First-principles data

| Compound | Symmetry | Case | Method | Remark | E_f [eV] |
|---|---|---|---|---|---|
| Sc2AsSe | P4/mmm | point defect V_As^{×}, 32-atom host supercell, chemical potentials taken from the elemental phases | HSE | doubtful: it includes the strain energy of another functional's geometry | 3.76 |